formula  system  method  remark  result
amorphous phase of In-Ga-Zn-O with 2:1:2 cation stoichiometry  In atom (bonded to 6 O; to 5 O without the defect; 3.87 Å from the defect) at interstitial H (charge -1; as H on metal; nearest metals Zn at 1.6 Å, In at 2.1 Å, Zn at 2.5 Å, Ga at 2.5 Å and Zn at 3.2 Å)  HSE06 on r2SCAN geometries  such values missed their lab check, which had only other elements; a learned potential made the glass; usually not the lowest form at this charge; includes a lasting rearrangement of the glass  ¹¹⁵In C_Q 171 MHz
(111) surface of iridium with 25% of its fcc hollows occupied by oxygen in a 2×2 superstructure  Si atom (in H4NSi3; bonded to 2 H and N, and to 2 Ir of the surface) of reacted trisilylamine (split into H4NSi3 (on Ir and O) and 5 × H (on Ir)), coverage 0.98 per nm²  r2SCAN ΔSCF on r2SCAN+rVV10 geometries  not checked against measurements; other products may be lower  Si 2p3/2 binding energy plus the adsorbate-free surface's work function, minus the 2p3/2 binding energy of Si bonded to 3 H and N in gaseous SiH3(NSi2H6) -1.46 eV; initial-state part of the Si 2p3/2 shift (relative to Si bonded to 3 H and N in gaseous SiH3(NSi2H6), after adding the adsorbate-free surface's work function) 1.41 eV; final-state (screening) part of the Si 2p3/2 shift (relative to Si bonded to 3 H and N in gaseous SiH3(NSi2H6), after adding the adsorbate-free surface's work function) -2.87 eV